Simulation summary

formula & space group & case & theory & result & experiment \\
\hline
Cu2Ga2S3Se & C2 & - & PET-OMAD-S+D3(BJ) (machine-learned potential) & K$_{0}$ 86 GPa & - \\
SnGe & #186 & biaxial ε$_{∥}$ = +1.2%, (11$\bar{2}$0) plane & GFN1-xTB (tight binding) & strain energy 2.724 meV atom⁻¹; mean in-plane normal stress in the tension-positive convention 1.249 GPa & - \\
Ag$_{2}$In & #194 & - & PBE & formation enthalpy -0.01 eV atom⁻¹ & - \\
zinc-blende gallium phosphide & - & - & r²SCAN & calculated energy gap 1.91 eV & band gap = 2.3 eV (zincblende, 300 K) \\